{"compound": "RuSrTeO6", "space_group": "P312, #149", "system": "neutral native Te interstitial (Te_i), calculated in a cell of 27 atoms", "method": "HSE12", "calculated largest gap near E_F [eV]": 1.629, "calculated energy gap between occupied and unoccupied states [eV]": 1.629, "cell spin magnetic moment [Bohr magnetons]": 4, "largest on-site spin moment [Bohr magnetons]": 1.311}
{"compound": "MoTaC2", "space_group": "P-6, #174", "method": "DFT (r2SCAN)", "a-axis length [angstrom]": 5.259, "unit cell dimension c [angstrom]": 5.841}
{"compound": "Sn2AgPd", "system": "(11-20)-oriented slab, thickness ~10 Å, Sb replacing the outermost Sn atoms", "method": "DFT (r2SCAN)", "vacuum work function [eV]": 4.70}
{"compound": "CoAgAl2", "space_group": "Fm-3m", "method": "DFT (r2SCAN)", "a-axis length [angstrom]": 6.011}
{"compound": "Cu7Ag2", "space_group": "I4/mmm, #139", "method": "MACE-MPA-0 (machine-learned potential)", "ΔH_f [eV/atom]": 0.05}
{"compound": "Sc8C2O", "space_group": "C2/m", "system": "(110) surface, 5.6 Å film", "method": "DFT-PBEsol", "vacuum work function [eV]": 3.07}
{"compound": "Ta2Ni3", "space_group": "P4/nmm", "method": "r²SCAN+rVV10", "density of states within about 0.2 eV of the Fermi energy [states/eV per atom]": 0.433}
{"compound": "Ti3Zr2Si4", "space_group": "P2_1/c, #14", "system": "Ge incorporated on the Si sublattice (GeSi) (next to 1 Si, 5 Ti and 3 Zr), site fraction 1/16", "method": "HSE12", "density of states within about 0.4 eV of the Fermi energy [states/eV per atom]": 0.409}
{"compound": "Au4Pd3Y", "space_group": "C2/m, #12", "system": "neutral native Y interstitial (Y_i), calculated in a cell of 32 atoms", "method": "DFT (r2SCAN)", "remark": "doubtful: a label or description may not fit the structure that was computed", "density of states within about 0.4 eV of the Fermi energy [states/eV per atom]": 0.372}
{"compound": "VSrBaO4", "space_group": "Cmcm, #63", "method": "PET-OMat-S (machine-learned potential)", "Hill-averaged shear modulus G_H [GPa]": 53.38, "Young's modulus E in the Hill approximation [GPa]": 135.4, "highest Γ-point phonon frequency of the simulation cell [1/cm]": 783.1, "mixing energy relative to Sr2VO4 and Ba2VO4 in the I4/mmm structure [meV per atom]": 17.78, "VRH Poisson's ratio": 0.268, "polycrystalline longitudinal elastic wave velocity v_l [km/s]": 5.577}
{"compound": "Mg5P8", "space_group": "C2/m", "system": "Sc substituting for Mg (site 3 of 3), 1 in 10", "method": "optB88-vdW", "remark": "doubtful: it includes the strain energy of another functional's geometry", "ΔE_sub [eV]": -1.01}
{"compound": "Ti3CN2", "space_group": "Cmcm, #63", "method": "DFT-PBEsol", "ΔH_f [eV/atom]": -1.62}